Computed values

With r2SCAN+rVV10, we obtain for LaGaSb2 [P6/mmm] a unscreened plasma energy of free electrons of 3.32 eV, a least unscreened plasma energy over polarisations of 2.28 eV, a lowest plasmon of 13.96 eV, a plasmonic quality −ε1/ε2 at 633 nm of 0.10, a sunlight absorbed by an opaque piece of 41 % and a daylight through a 10 nm film of 28 %. Calculations on La3Pd7Au2 [R-3m] with DFT-r2SCAN yield a unscreened plasma energy of free electrons of 2.65 eV, a least unscreened plasma energy over polarisations of 2.17 eV, a lowest plasmon of 8.84 eV, a sunlight absorbed by an opaque piece of 42 %, a daylight through a 10 nm film of 23 % and a width of hyperbolic range of 0.00 eV. Calculations on Rh2FeSi [#123] with DFT-r2SCAN yield a unscreened plasma energy of free electrons of 5.72 eV, a least unscreened plasma energy over polarisations of 5.36 eV, a lowest plasmon of 21.71 eV, a sunlight absorbed by an opaque piece of 44 %, a daylight through a 10 nm film of 26 % and a width of hyperbolic range of 0.00 eV. With DFT-r2SCAN, we obtain for La2CoCu [P4/mmm] a unscreened plasma energy of free electrons of 3.89 eV, a least unscreened plasma energy over polarisations of 3.59 eV, a lowest plasmon of 11.06 eV, a sunlight absorbed by an opaque piece of 44 %, a daylight through a 10 nm film of 22 % and a width of hyperbolic range of 0.00 eV. With DFT-r2SCAN, we obtain for BaAu2GaGe [#119] a unscreened plasma energy of free electrons of 5.07 eV, a least unscreened plasma energy over polarisations of 3.20 eV, a lowest plasmon of 11.36 eV, a plasmonic quality −ε1/ε2 at 633 nm of 0.36, a sunlight absorbed by an opaque piece of 36 % and a daylight through a 10 nm film of 30 %. Calculations on Ni2Sb3 [#167] with DFT-r2SCAN yield a unscreened plasma energy of free electrons of 3.79 eV, a least unscreened plasma energy over polarisations of 3.68 eV, a lowest plasmon of 16.90 eV, a plasmonic quality −ε1/ε2 at 633 nm of 0.20, a sunlight absorbed by an opaque piece of 35 % and a daylight through a 10 nm film of 17 %. With DFT-r2SCAN, we obtain for Hf6RhSe2 [#189] a unscreened plasma energy of free electrons of 3.58 eV, a least unscreened plasma energy over polarisations of 1.72 eV, a lowest plasmon of 19.75 eV, a plasmonic quality −ε1/ε2 at 633 nm of 0.16, a sunlight absorbed by an opaque piece of 41 % and a daylight through a 10 nm film of 20 %. With DFT-r2SCAN, we obtain for YPd4In6 [I-42m] a unscreened plasma energy of free electrons of 3.30 eV, a least unscreened plasma energy over polarisations of 3.00 eV, a lowest plasmon of 11.42 eV, a sunlight absorbed by an opaque piece of 42 %, a daylight through a 10 nm film of 18 % and a width of hyperbolic range of 0.00 eV. With DFT-r2SCAN, we obtain for Ca8MgPt2 [#12] a unscreened plasma energy of free electrons of 2.68 eV, a least unscreened plasma energy over polarisations of 2.54 eV, a lowest plasmon of 9.36 eV, a plasmonic quality −ε1/ε2 at 633 nm of 1.1, a sunlight absorbed by an opaque piece of 33 % and a daylight through a 10 nm film of 51 %. With DFT-r2SCAN, we obtain for Pd6AgZn2 [#69] a unscreened plasma energy of free electrons of 6.05 eV, a least unscreened plasma energy over polarisations of 5.93 eV, a plasmonic quality −ε1/ε2 at 633 nm of 0.42, a sunlight absorbed by an opaque piece of 35 %, a daylight through a 10 nm film of 28 % and a width of hyperbolic range of 0.00 eV. Calculations on Ca2AuSn2 [#12] with DFT-r2SCAN yield a unscreened plasma energy of free electrons of 3.32 eV, a least unscreened plasma energy over polarisations of 2.53 eV, a lowest plasmon of 12.27 eV, a sunlight absorbed by an opaque piece of 51 %, a daylight through a 10 nm film of 24 % and a width of hyperbolic range of 0.11 eV. Calculations on Ni2IrPdSi2 [P4mm] with DFT-r2SCAN yield a unscreened plasma energy of free electrons of 3.67 eV, a least unscreened plasma energy over polarisations of 3.30 eV, a sunlight absorbed by an opaque piece of 49 %, a daylight through a 10 nm film of 25 % and a mean interband ε2 from 800 to 2500 nm of 19. With DFT-r2SCAN, we obtain for LaPd2Al4Si [#129] a unscreened plasma energy of free electrons of 4.54 eV, a least unscreened plasma energy over polarisations of 2.95 eV, a lowest plasmon of 14.85 eV, a sunlight absorbed by an opaque piece of 40 %, a daylight through a 10 nm film of 31 % and a width of hyperbolic range of 0.00 eV. With DFT-r2SCAN, we obtain for ordered CuTe0.25Se0.5S0.25 [#82] a unscreened plasma energy of free electrons of 4.17 eV, a least unscreened plasma energy over polarisations of 4.03 eV, a lowest plasmon of 2.50 eV, a width of clear window above plasmon of 0.04 eV, a plasmonic quality −ε1/ε2 at 633 nm of 3.9 and a sunlight absorbed by an opaque piece of 28 %. Calculations on Ca5AgGa4 [P4/mmm] with DFT-r2SCAN yield a unscreened plasma energy of free electrons of 5.76 eV, a least unscreened plasma energy over polarisations of 5.10 eV, a lowest plasmon of 11.20 eV, a plasmonic quality −ε1/ε2 at 633 nm of 1.2, a sunlight absorbed by an opaque piece of 30 % and a daylight through a 10 nm film of 43 %. Calculations on Mg6Ni2In [Immm] with DFT-r2SCAN yield a unscreened plasma energy of free electrons of 4.25 eV, a least unscreened plasma energy over polarisations of 3.90 eV, a lowest plasmon of 11.43 eV, a plasmonic quality −ε1/ε2 at 633 nm of 0.46, a sunlight absorbed by an opaque piece of 28 % and a daylight through a 10 nm film of 18 %.